Na2CdSiSe4 (space group I-42m)
functional: DFT-LDA
remark: doubtful
CBM effective mass: 0.18 m_0

ZnSnSCl2 (space group Cmcm)
functional: rev-vdW-DF2
CBM effective mass: 0.84 m_0

In2GaPAs2 (space group Pm)
functional: r2SCAN meta-GGA
CBM effective mass: 0.04 m_0

Mo4S6TeSe (space group P1)
functional: BEEF-vdW
CBM effective mass: 0.69 m_0